[r2SCAN+D4] CsGaPH (space group P3m1, No. 156): enthalpy of formation = -0.45 eV/atom
[PBEsol+D3(BJ)] ordered Mg0.75Cd0.25S (space group Cmmm, No. 65): enthalpy of formation = -1.50 eV/atom